orthorhombic Ca₂P [Pnnm] (keeping the Sr₂P lattice) was studied in WC, where its computed band gap equals 0.00 eV.

Within LAK, LiAu2ZnAl [P3m1] (on the lattice of MgAu2ZnAl) is found to have a computed band gap of 0.00 eV.

tetragonal SrGaP [P4/nmm] was studied in HSE06 hybrid DFT, where its computed band gap equals 0.00 eV.

Within HSE06 hybrid DFT, rhombohedral AlB₄N₅ [R3m] (pressurized to 15 GPa) is found to have a computed band gap of 4.11 eV.

Within sX-LDA, monoclinic K₂HOCl [P2₁/m] ([001] axis strained uniaxially by -1%) is found to have a computed band gap of 5.07 eV.

trigonal Sn₄TiS₄Se₆ [P3m1] (+1.5% equibiaxial strain in (0001)) was studied in HSE06+D3(BJ), where its computed band gap equals 0.88 eV.

Within HSE06 hybrid DFT, rhombohedral ScTaO₂ [R3m] is found to have a computed band gap of 0.00 eV.

BeO2 [Pa-3] (+2% biaxial strain in the (001) plane, other dimensions held) was studied in rMS-RPBEl, where its computed band gap equals 4.31 eV.